Calculated properties

1. HgAg$_2$GeS$_2$Se$_2$ in Fmm2, orthorhombic: SevenNet-0 (machine-learned potential) (remark: without LO-TO splitting) top zone-centre optical mode 327 cm^-1
2. TaAuGa2 in P4/mmm: PET-OMat-S (machine-learned potential) (remark: without LO-TO splitting) top zone-centre optical mode 194 cm^-1